{"compound": "Co10AgPd3", "space_group": "Pm", "method": "LDA", "net magnetic moment μ [μ_B/atom]": 1.26}
{"compound": "Co", "space_group": "Fm-3m", "method": "PBE", "net magnetic moment μ [μ_B/atom]": 1.62, "experiment": "saturation moment per atom 1.7 μB (close-packed cubic)"}
{"compound": "CrFeAs₂", "space_group": "Pmc2₁", "system": "(010) surface plane, thickness t = 12.1 Å", "method": "PBEsol", "net magnetic moment μ [μ_B/atom]": 0.68}
{"compound": "CoNi₂Cu₂", "space_group": "I4/mmm", "system": "(110) surface plane, thickness t = 5.2 Å", "method": "PBEsol", "net magnetic moment μ [μ_B/atom]": 0.59}
{"compound": "Cu2Sb-type MnAlGe", "space_group": "P4/nmm", "method": "LDA", "net magnetic moment μ [μ_B/atom]": 0.55, "experiment": "saturation moment per atom 0.567 μB (Cu2Sb type)"}
{"compound": "RuCoSi2", "space_group": "P21", "system": "(100) surface, 13.7 Å film", "method": "PBE", "net magnetic moment μ [μ_B/atom]": 0.06}
{"compound": "Mn₃Sn", "system": "(0001) surface slab, roughly 8 angstroms thick", "method": "PBEsol", "net magnetic moment μ [μ_B/atom]": 1.61}
{"compound": "Co₂SiGe", "space_group": "P4/mmm", "method": "LDA", "net magnetic moment μ [μ_B/atom]": 0.31}
{"compound": "CoCu₃", "space_group": "Pm3̄m", "method": "TPSS", "net magnetic moment μ [μ_B/atom]": 0.36}
{"compound": "Pd₃Fe", "space_group": "Pmmn", "system": "(100) surface plane, thickness t = 4.4 Å", "method": "PBE", "net magnetic moment μ [μ_B/atom]": 1.07}
{"compound": "WVO₄", "space_group": "Cmmm", "system": "(010) surface plane, thickness t = 6.9 Å", "method": "WC", "net magnetic moment μ [μ_B/atom]": 0.37}
{"compound": "γ-Ni", "system": "(001) surface plane, thickness t = 6.9 Å", "method": "LDA", "net magnetic moment μ [μ_B/atom]": 0.69}